Crystal; Space group; Case; Functional; Remark; Result
interstitial Pb impurity in carbon-doped silicon oxide (SiCOH) with 2 CH3 per 3 Si; -; charge state +2, E_F at midgap, averaged over the lowest-energy site of each cell; r2SCAN meta-GGA; "not checked against measurements; the glass is a bond-switching model"; "solution energy referenced to bulk Pb 3.16 eV; solution energy relative to an isolated Pb atom 0.35 eV"
hydrogenated amorphous silicon nitride (SiN:H) with 20% H (modelled as Si44N62H26); -; one Xe atom, at one cell's lowest site, centred 2.87 Å from the nearest atom of the undisturbed glass, closest contact Xe to H 2.88 Å; r2SCAN on r2SCAN+rVV10 geometries; "not checked against measurements; the glass is a bond-switching model"; energy of solution from the gas phase (negative if energetically favourable) -0.10 eV
an extra Cu atom in amorphous SnO2; -; charge +2, Fermi level at mid-gap, mean over cells' lowest sites; PBEsol on r2SCAN geometries; "not checked against measurements; a learned potential made the glass"; "solution energy referenced to bulk Cu -1.73 eV; solution energy relative to an isolated Cu atom -5.81 eV"
amorphous TiO2; -; one Ar atom, at one cell's lowest site, centred 2.3 Å from the nearest atom of the undisturbed glass, closest contact Ar to O 2.58 Å; r2SCAN+rVV10; "not checked against measurements; a learned potential made the glass"; "energy of solution from the gas phase (negative if energetically favourable) 1.17 eV; zero-point energy (ZPE) contribution to the energy of solution 0.03 eV"
cobalt disilicide; Fm3̄m, No. 225; Mn(Si) center; PBEsol on r2SCAN geometries; not checked against measurements; heat of solution of manganese (references: bulk Mn and bulk Si) 1.01 eV
porous OSG (SiCOH) with CH3/Si = 2/3 (Si₂₇C₁₈O₄₅H₅₄ cell); -; one NH3 molecule, most stable location in one simulation box, center-to-nearest-atom distance in undisturbed glass: 2.56 Å, shortest contact: H···O 2.30 Å; r2SCAN+rVV10; "not checked against measurements; the glass is a bond-switching model"; "energy of solution from the gas phase (negative if energetically favourable) -0.38 eV; zero-point energy (ZPE) contribution to the energy of solution 0.05 eV"
gold; Fm3̄m, No. 225; Hᵢ center, lowest-energy site, H referenced to gas-phase H₂; RPBE on rescaled r2SCAN geometries; -; "heat of solution without zero-point correction 1.03 eV; ΔE_sol (with r2SCAN ZPE correction) 1.03 eV"
OSG (SiCOH) with one methyl group per Si atom (modeled as Si₂₂C₂₂O₃₃H₆₆); -; one Ar atom, most stable location in one simulation box, center-to-nearest-atom distance in undisturbed glass: 2.87 Å, shortest contact: Ar···H 2.94 Å; PBE0-D3(BJ) on r2SCAN+rVV10 geometries; "not checked against measurements; the glass is a bond-switching model"; energy of solution from the gas phase (negative if energetically favourable) -0.20 eV